Calculated properties

| crystal | space group | case | theory | remark | result |
|---|---|---|---|---|---|
| LuScO$_3$(11$\bar{2}$0) | P6$_3$/mmc, #194 | 5.3 Å thick layer | TM | - | calculated band gap 2.29 eV |
| SrLaAgSeTe$_2$ | Cmcm, #63 | point defect As$_{Se}$, substitution level 1/6 | optPBE-vdW | doubtful | net spin moment of the cell 0.310 μB; largest spin moment on one atom 0.057 μB |
| RuIr$_2$Co | I$\bar{4}$m2, #119 | - | DFT (r2SCAN) | - | density of states within about 0.4 eV of the Fermi level 1.183 states/eV per atom |
| La$_2$Cu$_2$AsP | C2/m, #12 | - | vdW-DF-cx | doubtful: it includes the strain energy of another functional's geometry | energy of formation -0.95 eV/atom |
| RhSn$_2$ | I4/mcm, #140 | - | PBEsol+DMFT | - | largest lasting moment of a d shell in the paramagnet 0.047 μB; largest instantaneous moment of a d shell 1.154 μB; mass enhancement of the quasiparticles 1.059 |
| Mg$_2$CrAl$_3$S$_8$ | R$\bar{3}$m, #166 | point defect V$_{Mg}^{×}$, 28 atoms per supercell | TM | - | calculated widest gap near the Fermi level 1.214 eV; calculated gap between filled and empty levels 0.000 eV |
| TaFePt$_2$(100) | I4/mmm, #139 | 3.8 Å thick layer | HISS | - | net moment 0.74 μB/atom |
| MgPbSn$_2$Te$_4$ | P2/m, #10 | - | hybrid DFT (HSE06) | - | calculated widest gap near the Fermi level 0.360 eV; calculated gap between filled and empty levels 0.360 eV |
| Tb2Mo3Si4 | P21/c | (010) surface, 6.8 Å film | DFT (PBEsol) | - | density of states within about 0.2 eV of the Fermi level 2.182 states/eV per atom; spin polarisation near the Fermi level -68.33 %; largest spin moment on one atom 6.004 μB |
| Ca$_2$Pd$_6$Ge$_3$(10$\bar{1}$0) | P$\bar{6}$2m, #189 | 12.6 Å thick layer | DFT (PBEsol) | - | work function 3.66 eV |
| Nb$_2$Rh$_5$Pt$_5$ | C2/m, #12 | - | hybrid DFT (HSE06) | - | calculated band gap 0.00 eV |
| K2RuO2F4 | C2/m | N substituting for O, 1 in 8 | DFT (r2SCAN) | - | calculated widest gap near the Fermi level 0.867 eV; calculated gap between filled and empty levels 0.867 eV |
| Cs$_3$Rb$_2$CuSb$_2$ | R$\bar{3}$m, #166 | - | WC | doubtful: it includes the strain energy of another functional's geometry | energy of formation -0.36 eV/atom |
| NiAu$_5$In$_4$ | P$\bar{1}$, #2 | point defect Ga$_{In}$ (next to 4 Au and 2 Ni), substitution level 1/12 | DFT (r2SCAN) | doubtful: the k-mesh, or the interpolation on it, may be too coarse | lattice constant a 3.889 Å; lattice constant c 9.802 Å |
| CdHgTe$_2$(001) | Pnma, #62 | 12.0 Å thick layer | WC | - | calculated smallest direct gap 0.900 eV |
| Ti$_4$Cr$_2$C$_3$N$_3$ | P3m1, #156 | point defect Ti$_{Cr}^{×}$ (next to 3 C and 3 N), 48 atoms per supercell | DFT (r2SCAN) | - | density of states within about 0.4 eV of the Fermi level 0.214 states/eV per atom; spin polarisation near the Fermi level -24.15 %; net spin moment of the cell 16.34 μB; largest spin moment on one atom 2.428 μB |
| AuIn3Sr4N4 | I4mm, no. 107 | - | DFT (PBEsol) | - | calculated band gap 0.00 eV |
| Hf$_2$In$_5$(100) | P4/mbm, #127 | 5.1 Å thick layer | DFT (r2SCAN) | - | surface energy 1.05 J/m2 |
| Zr$_4$TeSe$_3$ | Pmm2, #25 | - | SevenNet-0 (machine-learned potential) | - | volume 21.4 Å³/atom |
| ZrCoZn(10$\bar{1}$0) | P$\bar{6}$2m, #189 | 17.6 Å thick layer | DFT (PBEsol) | - | calculated band gap 0.00 eV |
| TaMn2S6 | C2/m | - | hybrid DFT (HSE06) | doubtful: it includes the strain energy of another functional's geometry | energy of formation -0.74 eV/atom |
| ZrPd2O6 | P-31m | - | SevenNet-l3i5 (machine-learned potential) | - | lowest optical phonon at the zone centre (negative if imaginary) 152.3 cm⁻¹ |
| TiV$_2$C(010) | Cmcm, #63 | 13.0 Å thick layer | SevenNet-0 (machine-learned potential) | - | surface energy 2.44 J/m2 |
| Hf3VN | Cmcm | - | r2SCAN+rVV10 | - | calculated band gap 0.00 eV |